DFT results

gaseous TaO (name: tantalum monoxide) was studied in B2GP-PLYP-D3(BJ)//ωB97X-D3(BJ) (remark: not checked against measurements; includes a large, rough spin-orbit shift; spin-contaminated), where its electron affinity at the fixed neutral geometry equals 0.60 eV, its adiabatic electron affinity equals 0.66 eV and its vertical photodetachment energy of the anion equals 0.70 eV.
Within LAK on r2SCAN geometries, a Ga atom (bonded to 5 O; to 4 O without the defect; 2.10 Å from the defect) at an O vacancy (charge +2; the missing O was bonded to 1 In, 1 Ga and 1 Zn; nearest metals Ga at 2.1 Å, In at 2.5 Å, Zn at 2.5 Å, In at 3.3 Å and Ga at 3.4 Å) in low-density a-InGaZnO4 (ρ = 4.75 g/cm³) (remark: such values missed their lab check; a learned potential made the glass) is found to have a C_Q(⁷¹Ga) of -19.1 MHz.
The reaction [C6H5N]H* + Ta(NMe2)5 → [C6H5N]Ta(NMe2)4* + HNMe2 (Ta(NMe2)5 = pentakis(dimethylamido)tantalum) at a full inhibitor layer of aniline (bound by aniline → C6H6N* + ½ H2; 1.9 per nm²) on bare Ru(0001) slab (surface cell area 1.57 nm², p = 10 Pa) was studied in transition-state theory on optB88-vdW//r2SCAN+rVV10 (remark: not checked against measurements; with estimated vibrations), where its log₁₀ of the net reaction rate per surface site (s⁻¹) at 150 °C, side reactions ignored equals -4.6, its log₁₀ of the net reaction rate per surface site (s⁻¹) at 250 °C, side reactions ignored equals -5.0 and its log₁₀ of the net reaction rate per surface site (s⁻¹) at 350 °C, side reactions ignored equals -5.3.
Within rev-vdW-DF2, IrF5(ads) → IrF4(ads) + F(ads) on the Ir(211) surface (remark: this method puts whole depositions too far uphill) is found to have a reaction energy with each species adsorbed separately of -0.74 eV.
Within B3LYP-D4/C-PCM with no outer waters, [TiO(H3PO4)(H2O)4]²⁺ in aqueous solution (distorted octahedral, singlet, ligand bound by 1 phosphoryl O, protonated at phosphoryl O ×3; ligand, in any protonation state: phosphate) is found to have a bond length from Ti to the ligand's phosphoryl O of 2.002 Å, a bond distance between titanium and the oxo oxygen of 1.610 angstrom, a distance from Ti to the nearest coordinated water oxygen of 2.077 angstrom and a longest Ti–O(aqua) distance of 2.616 angstrom.
Within HSE06 on r2SCAN geometries, an O atom (bonded to 3 Ga at 1.85 to 1.91 Å) in amorphous In-Ga mixed oxide with a molar In-to-Ga ratio of 1:1 (non-defective cell, melt-quench realization 2) (remark: such values missed their lab check; a learned potential made the glass) is found to have a ¹⁷O NMR quadrupolar coupling parameter C_Q of 6.17 MHz.
wurtzite GaN doped with Si (12.5% of cation sites), charge-compensated by cation vacancies (4.17% of cation sites) (cell and ions relaxed to zero stress, single Ga40Si6N48 SQS cell) was studied in LDA (remark: not checked against measurements), where its a-axis lattice parameter equals 3.126 angstrom and its unit-cell parameter c equals 5.088 angstrom.
Within r2SCAN ΔSCF on r2SCAN+rVV10 geometries, a surface Zn atom (bonded to 4 O, and to N of the adsorbate; 0.7 Å below the adsorbate-free surface's top heavy atom) beside the adsorbed product of the step O-H* + Sn(NMe2)4 → O-Sn(NMe2)3* + HNMe2 on hydroxylated wurtzite ZnO(0001) with a bridging OH density of 5.6 × 10¹⁴ cm⁻² (0.92 nm⁻² coverage) (remark: its lab check passed, but had no case like this; the slab has an unscreened polarization field; the product may have lower forms) is found to have a final-state contribution to the Zn 2p3/2 core-level shift relative to the substrate peak of 0.35 eV.